DFT results

| Compound | Symmetry | System | Method | Normal displacement across the fault (positive for expansion) [angstrom] | −eΔφ across the fault, going toward the cation face (φ = electrostatic potential) [eV] |
|---|---|---|---|---|---|
| InAs | P63mc | extrinsic stacking fault on (0001) | r²SCAN | -0.035 | -0.033 |